Computed values

With GGA-PBEsol, we obtain for a (110) film of YScPd2 (about 7 Å thick) a density of states N(E) averaged over approximately EF ± 0.2 eV of 0.681 states/eV per atom. Calculations on a neutral Al-on-Ir antisite in Ir2Al3 (space group P-3m1) (45-atom cell, Al-rich) with optB88-vdW (remark: doubtful: it includes the strain energy of another functional's geometry) yield an E_form of -1.1 eV. Calculations on Cd substituting for Pd (site 1 of 5) in Pd12CuIn3 (space group P4/mmm) (1 in 24) with r²SCAN yield a density of states N(E) averaged over approximately EF ± 0.4 eV of 0.665 states/eV per atom. With GGA-PBEsol, we obtain for Mg2Sc2Zr (space group Fmmm) a density of states N(E) averaged over approximately EF ± 0.4 eV of 0.902 states/eV per atom. With r²SCAN, we obtain for a chlorine-on-selenium substitution in MgCd3Se2Te2 (space group Amm2) (1 in 8) a unit cell dimension a of 4.527 Å, a unit-cell parameter b of 8.987 Å, a c lattice constant of 12.53 Å, a doped-site bond distance d_avg, averaged over the 4 nearest neighbours of 2.847 Å and a relative change in volume per atom of 1.386 %. With r²SCAN, we obtain for P substituting for Se in MgAl2Se4 (space group P-42m) (1 in 16) a net spin magnetization integrated over the cell of 1 μB and a largest single-site spin moment (m_max) of 0.461 μB. With LDA, we obtain for Li2SiS3 (space group Cmc21) a hole effective mass mh* harmonically averaged over directions of 1.153 m0. With r²SCAN, we obtain for Sn substituting for In (site 2 of 6) in In6NP4As (space group P3m1) (1 in 18) (remark: doubtful) a substitution energy E_sub of 0.9 eV.